Calculated properties

| formula | system | theory | remark | electron-impact ionization rate coefficient (Maxwellian electrons, kT = 2 eV) [m³/s] | electron-impact ionization rate coefficient (Maxwellian electrons, kT = 3 eV) [m³/s] | electron-impact ionization rate coefficient (Maxwellian electrons, kT = 5 eV) [m³/s] | electron-impact ionization rate coefficient (Maxwellian electrons, kT = 10 eV) [m³/s] |
|---|---|---|---|---|---|---|---|
| gaseous Ru(iPrCp)2 | name: bis(isopropylcyclopentadienyl)ruthenium | binary-encounter-Bethe (BEB) theory on Hartree-Fock orbitals with an ωB97M-V threshold | not checked against measurements; Hartree-Fock's electronic state may differ from DFT's | 2.5e-15 | 1.4e-14 | 6.9e-14 | 3.2e-13 |
| gaseous Mo(CO)5(PMe3) | name: pentacarbonyl(trimethylphosphine)molybdenum | binary-encounter-Bethe (BEB) theory on Hartree-Fock orbitals with an ωB97M-V threshold | not checked against measurements; Hartree-Fock's electronic state may differ from DFT's | 1.4e-15 | 7.9e-15 | 4e-14 | 1.9e-13 |
| gaseous Sb(CF3)3 | name: tris(trifluoromethyl)antimony | binary-encounter-Bethe (BEB) theory on Hartree-Fock orbitals with an ωB97M-V threshold | not checked against measurements | 9.6e-17 | 9.5e-16 | 8.2e-15 | 6e-14 |
| gaseous Ge(O)H2 | name: dihydridooxogermanium | binary-encounter-Bethe (BEB) theory on Hartree-Fock orbitals with an ωB97M-V threshold | not checked against measurements | 1.9e-16 | 1.5e-15 | 9e-15 | 4.4e-14 |